First-principles data

According to DFT (PBEsol), the (11-20) surface plane of rhombohedral Sr2CuGa [R3m] (film 4.3 angstroms in thickness) has a γ_surf of 0.67 J/m2. At the HSE06 hybrid DFT level, a neutral In-on-Y antisite defect (site 3 of 3) in monoclinic Y3In3Ga2N8 [Pm] (cell size N_atoms = 32) shows a calculated maximum bandgap in the neighbourhood of the Fermi energy of 1.643 eV and a calculated energy separation between the highest filled and lowest empty states of 1.643 eV. At the MS1 level, the (010) surface plane of orthorhombic Mg2ZnO3 [Ama2] (film 11.9 angstroms in thickness) shows an ionisation energy of 5.58 eV. According to HSE06 hybrid DFT, the (110) surface plane of cubic dipotassium hexafluoronickelate [Fm-3m] (film 11.4 angstroms in thickness) has a γ_surf of 0.19 J/m2. According to r2SCAN meta-GGA, the (001) surface of Ag2ClF2 [Fddd] (7.1 Å film) has a γ_surf of 0.25 J/m2. According to mBEEF, a Sn-for-Ga substitution in cubic V6PtGa [Pm-3] (site fraction 1/4) has a DOS within ~0.4 eV of EF of 1.130 states/eV per atom. According to DFT (PBEsol), YTaN2 [Pnma] has a Debye temperature ΘD from the average sound velocity of 547.0 K. At the BEEF-vdW level, the (10-10) surface plane of hexagonal YbNiAl [P-62m] (film 5.7 angstroms in thickness) (remark: doubtful) shows a DOS within ~0.2 eV of EF of 0.475 states/eV per atom. According to r2SCAN meta-GGA, a neutral Ga vacancy (4-fold site) in Cs2Ga3 [Fmmm] (30-atom cell, Cs-rich) has a formation energy E_f of 1.09 eV. According to r2SCAN meta-GGA, LaCuHf2N4 [Cmcm] has a compression modulus of 205 GPa. According to HSE06 hybrid DFT, monoclinic ordered BeZn0.5Cd0.5S0.5Te1.5 [C2] has a formation enthalpy of -0.55 eV atom⁻¹. According to r2SCAN+SOC, the (110) surface plane of tetragonal In3Te [P4/mmm] (film 11.1 angstroms in thickness) has an electron work function of 4.11 eV. According to DFT (PBEsol), an Al-for-B substitution in rhombohedral Eu3B2O6 [R-3c] (site fraction 1/8) has a total spin magnetic moment of the cell of 82 μB and a largest single-site spin moment (m_max) of 6.632 μB. According to GAM, hexagonal ZrFeSb [P63mc] (remark: doubtful: it includes the strain energy of another functional's geometry) has a formation enthalpy of -0.10 eV atom⁻¹. At the HSE06 hybrid DFT level, tetragonal ordered Ta0.2Nb0.8Mo [P4/mmm] shows a calculated electronic band gap of 0.00 eV. At the DFT (PBEsol) level, monoclinic Ca2La3Ir2 [C2/m] shows a formation enthalpy of -0.43 eV atom⁻¹. At the r2SCAN meta-GGA level, trigonal Ba3Fe2PbO9 [P-3m1] shows a volume of 13.3 Å^3/atom. At the HSE06 hybrid DFT level, orthorhombic Ir21AlCd2 [Immm] shows a calculated electronic band gap of 0.00 eV. At the SevenNet-0 (machine-learned potential) level, a Mn-for-Co substitution in tetragonal CaCo2BP [I4mm] (site fraction 1/10) shows a substitution energy of 0.22 eV. According to GAM, orthorhombic Ba2Au4Sn3Sb [C222] has a DOS within ~0.4 eV of EF of 0.467 states/eV per atom. At the DFT (PBEsol) level, a neutral Ta-on-Ti antisite (site 2 of 3) in Ti5TaC5 [P-1] (33-atom cell, from the pure elements) (remark: doubtful: it relaxed to a cell whose proportions differ from the given one's by over 8%) shows a formation energy E_f of 0.23 eV. According to SOGGA11, a neutral Nb-on-Ti antisite defect in triclinic Ti2Nb2C3 [P-1] (cell size N_atoms = 28) has a DOS within ~0.4 eV of EF of 0.398 states/eV per atom. At the HSE06 hybrid DFT level, Cs3Ag2I [C2/c] shows a calculated electronic band gap of 2.07 eV. According to DFT (PBEsol), monoclinic PdPt3P2Te6 [C2/m] has a DOS within ~0.4 eV of EF of 0.349 states/eV per atom and a Pd2PTe3–Pt2PTe3 mixing energy (P-3m1 endmembers as reference) of 3.787 meV atom⁻¹. According to r2SCAN meta-GGA, an Ir-for-Zr substitution in AlB2-type zirconium boride (site fraction 1/8) has a DOS within ~0.4 eV of EF of 0.216 states/eV per atom. At the SevenNet-0 (machine-learned potential) level, a P-for-S substitution in tetragonal Ag2HgGeS4 [I-42m] (site fraction 1/16) shows a substitution energy of 0.89 eV. At the DFT-LDA level, the (001) surface plane of orthorhombic ZrIr [Cmcm] (film 4.3 angstroms in thickness) shows a calculated electronic band gap of 0.00 eV. At the DFT (PBEsol) level, the (100) surface of RuRh2Pt [I4/mmm] (5.7 Å film) shows a γ_surf of 2.86 J/m2. At the r2SCAN meta-GGA level, the (100) surface plane of tetragonal Na5HCl4 [I4/mmm] (film 3.9 angstroms in thickness) shows an electron affinity (EA) of 1.35 eV. According to vdW-DF-cx, CaScAu4Al2 [R-3m] has a DOS within ~0.4 eV of EF of 0.408 states/eV per atom. At the PET-OMat-S+D3(BJ) (machine-learned potential) level, a neutral H monovacancy (site 1 of 2) in monoclinic Li3H3N2 [Pm] (32 atoms per supercell, pure elements as reference) shows a formation energy E_f of 2.37 eV. At the HISS+SOC level, the (110) surface plane of cubic AuNiSb [F-43m] (film 4.2 angstroms in thickness) shows an electron work function of 4.81 eV.